NiSe2 (P-3m1), (001) surface, no spin | r2SCAN+rVV10 | surface energy γ 0.29 J/m²
hexagonal Y2O2S (P-3m1) | r²SCAN | E$_{form}$ -3.52 eV atom⁻¹